Compound & Space group & Case & Method & Remark & Result \\
\hline
layered hexagonal (held flat) ZnO with Mg on 16.7% of the cation sites & - & clamped to the wurtzite phase's (0001) plane at +3% biaxial strain, one quasi-random Zn40Mg8O48 cell & HSE06 on r²SCAN+rVV10 geometries & this method missed its lab check & theoretical band gap (counting any defect levels) 3.27 eV \\
elementary step C6H6* + O* → cyclo-CCHCHCHCHCH* + OH* over Ir(211) & - & - & r²SCAN+rVV10//rev-vdW-DF2 & not checked against measurements & ΔE_rxn (species adsorbed separately) 0.24 eV \\
gaseous C6F6 & - & name: hexafluorobenzene & r²SCAN-D4//ωB97X-D3(BJ) & - & adiabatic ionisation potential (AIP) 9.39 eV \\
fcc Cu Σ11 (113)[1-10] symmetric tilt GB with Si at the boundary & - & substituting for Cu, 4.72 solute atoms per nm² & r2SCAN & - & nearest-neighbour Si–Cu spacing (minimum) 2.37 Å; Bader charge q_B of the Si impurity 0.11 e; dilation normal to the GB plane relative to the clean GB 0.04 Å \\
zinc-blende ZnSe & F-43m & La on Zn's site & DD-RSH-CAM & this method missed its lab check & highest thermodynamically stable charge state 1 e; lower limit of the stable charge states 0.00 e \\
a-InGaZnO (In:Ga:Zn = 2:1:1) & - & Zn atom (bonded to 3 O; to 4 O without the defect; 2.35 Å from the defect) at an O vacancy holding one H (charge -1; as H on metal; the missing O was bonded to 2 In and 2 Zn; nearest metals Zn at 1.5 Å, In at 2.1 Å, In at 2.2 Å, Zn at 2.4 Å and In at 3.4 Å) & LAK on r²SCAN geometries & such values missed their lab check; a learned potential made the glass; it may ionize in a larger cell; metals trap two of the electrons, and in HSE06 such forms are almost never as stable as charge +1 & ⁶⁷Zn quadrupole coupling constant (C_Q) 55.3 MHz \\
near-interface O vacancy in HfO2/Si(001) & - & 0.3 Å into the amorphous HfO2 from interface 1, the upper (001) face of Si against HfO2, total charge 0, reaction: among the atoms of the O vacancy + H2, a step that breaks Si-H, Si-H and O-Hf and forms Si-H and Si-H & HSE06 + transition-state theory with a kT/h prefactor & one path at one site in one model; a more direct path may be much lower; not checked against measurements & order of magnitude, log10(k/s⁻¹), of the forward rate with zero-point vibrational energy correction at 125 °C -0.9; order of magnitude, log10(k/s⁻¹), of the forward rate with zero-point vibrational energy correction at 400 °C 5.0; log10(k_rev/s⁻¹) with zero-point energy correction at 125 °C 2.9; log10(k_rev/s⁻¹) with zero-point energy correction at 400 °C 7.2 \\
baddeleyite-type HfO2 & - & C_O–H_i center, on the O site with 3 Hf neighbours at a mean 2.08 Å, net spin 0 μB at charge +3 and 1 μB at charge +2, in a metastable form at charge +2 & r2SCAN & it has rearranged away from the named sites; one charge is never the lowest (negative U); such energies were too low in their lab check & vertical excitation energy from the defect level to the CBM, initial charge state +2 1.93 eV \\